Simulation summary

Compound	Symmetry	System	Theory	Remark	Result
Ti6C5	-	(110) film, about 9 Å thick, with Nb for the outermost Ti	DFT-PBEsol	-	work function 3.00 eV
Cd4S3Te	Cm	(010) surface, 6.4 Å film	PET-MAD-S 1.6 (machine-learned potential)	-	surface formation energy 0.35 J m⁻²
Ti5Ge	Cmmm	(100) surface, 5.8 Å film	TM	-	N(E) within ~0.2 eV of E<sub>F</sub> 1.238 states/eV per atom
orthorhombic VFePt<sub>2</sub>	Pmmn, No. 59	-	DFT-PBEsol	doubtful	volume 13.4 Å3/atom